1. aluminum (space group Fm-3m, no. 225), Cr solute atom at an Al lattice site, coherent TB on (111),: DFT (r2SCAN) (remark: not checked against measurements; the reference site may not be converged) E_seg at the site nearest the fault plane, negative for binding 0.033 eV, minimum segregation energy among sites near the fault, negative if attractive 0.018 eV
2. Hf (space group P63/mmc), Y on Hf's site at the I2 stacking fault on (0001): DFT (r2SCAN) (remark: not checked against measurements) E_seg at the site nearest the fault plane, negative for binding 0.050 eV
3. Si (space group P63/mmc), Bi on Si's site at the I3 (T2) stacking fault on (0001), charge +1: PBEsol on rescaled r2SCAN geometries (VASP) (remark: not checked against measurements) E_seg at the site nearest the fault plane, negative for binding -0.015 eV
4. scandium trialuminide (space group Pm-3m, no. 221), substitutional W on the Sc sublattice at an anti-phase boundary on (111), displacement vector 1/2[1-10]: RPBE on rescaled r2SCAN geometries (VASP) (remark: not checked against measurements; the reference site may not be converged) E_seg at the site nearest the fault plane, negative for binding -0.786 eV
5. Sb in place of one Nb atom 1.2 Å below the Si-terminated NbSi2(10-12) surface, Sb relaxes off the site: BEEF-vdW on rescaled rev-vdW-DF2 geometries (remark: the same calculation in rev-vdW-DF2 missed its lab check on pure metals; reference state: metastable, as a structure with a displaced host atom lies lower) segregation energy E_seg with respect to the same type of site at a depth of 4.1 Å (negative if this site is favoured) -3.23 eV
6. tungsten (space group Im-3m, no. 229), germanium on the tungsten sublattice at the γus configuration for (110) slip by 1/2[1-11]: DFT (r2SCAN) (remark: not checked against measurements) E_seg at the site nearest the fault plane, negative for binding -1.015 eV, Δγ per 1% of sites (dilute random solution estimate) -43.2 mJ/m²
7. silicon carbide (space group P63mc, no. 186), Sc substituting for Si at the (0001) single Shockley-type stacking fault, (4,2) in Zhdanov notation,, 6H polytype, Zhdanov notation read towards the Si face, charge state -1: DFT (r2SCAN) (remark: not checked against measurements) dopant segregation energy at the site closest to the fault plane, taken from the side of the polar fault with the lower dopant energy, negative values meaning segregation is favored 0.164 eV, dopant segregation energy at the most favorable site near the fault, taken from the side of the polar fault with the lower dopant energy, negative values meaning segregation is favored -0.064 eV
8. Ti (space group P63/mmc), Sn on Ti's site at the I2 stacking fault on (0001): DFT (r2SCAN) (remark: not checked against measurements; this method probably overstates the magnetism) E_seg at the site nearest the fault plane, negative for binding -0.431 eV
9. Mo (space group Im-3m), Zr on Mo's site at the top of the slip by 1/2[1-11] on (110): RPBE on r2SCAN geometries (remark: not checked against measurements) E_seg at the site nearest the fault plane, negative for binding -0.241 eV
10. B in place of one Sc atom 2.6 Å below the Sc-terminated ScSi(010) surface, axes c < a < b, B relaxes off the site: BEEF-vdW on rescaled rev-vdW-DF2 geometries (remark: the same calculation in rev-vdW-DF2 missed its lab check on pure metals; metastable, as a structure with a displaced host atom lies over 1 eV lower; reference state: run without spin, though it may be magnetic) segregation energy E_seg with respect to the same type of site at a depth of 4.8 Å (negative if this site is favoured) 0.18 eV
11. GaN (space group P63mc), Te on N's site at the I2 stacking fault on (0001), charge +1: HSE06 on r2SCAN geometries (remark: not checked against measurements) dopant segregation energy at the site closest to the fault plane, taken from the side of the polar fault with the lower dopant energy, negative values meaning segregation is favored -0.060 eV, dopant segregation energy at the most favorable site near the fault, taken from the side of the polar fault with the lower dopant energy, negative values meaning segregation is favored -0.060 eV
12. aluminum antimonide (space group F-43m, no. 216), substitutional Sn on the Al site at the (111) intrinsic stacking fault, q = +1: r2SCAN (VASP) (remark: not checked against measurements; uncertain by about 0.005 eV from the potential step across the fault) dopant segregation energy at the site closest to the fault plane, taken from the side of the polar fault with the lower dopant energy, negative values meaning segregation is favored -0.011 eV, dopant segregation energy at the most favorable site near the fault, taken from the side of the polar fault with the lower dopant energy, negative values meaning segregation is favored -0.012 eV
13. aluminum nitride (space group P63mc, no. 186), Sn substituting for Al at a prismatic stacking fault (PSF) on (11-20), R = 1/2[1-101], q = +1: DFT (r2SCAN) (remark: not checked against measurements) E_seg at the site nearest the fault plane, negative for binding -0.079 eV
14. aluminum phosphide (space group F-43m, no. 216), substitutional Mn on the Al site at the (111) intrinsic stacking fault, q = -1: DFT (r2SCAN) (remark: not checked against measurements) dopant segregation energy at the site closest to the fault plane, taken from the side of the polar fault with the lower dopant energy, negative values meaning segregation is favored 0.019 eV, dopant segregation energy at the most favorable site near the fault, taken from the side of the polar fault with the lower dopant energy, negative values meaning segregation is favored -0.012 eV
15. Ta_Co defect 0.9 Å beneath the Co/Si-terminated (100) surface of CoSi: RPBE on rescaled rev-vdW-DF2 geometries (remark: the same calculation in rev-vdW-DF2 missed its lab check on pure metals) segregation energy E_seg with respect to the same type of site at a depth of 4.3 Å (negative if this site is favoured) -1.51 eV
16. Cu (space group Fm-3m), Y on Cu's site at the top of the slip by 1/2[1-10] on (110): PBEsol on r2SCAN geometries (remark: not checked against measurements; the reference site may not be converged) E_seg at the site nearest the fault plane, negative for binding -0.649 eV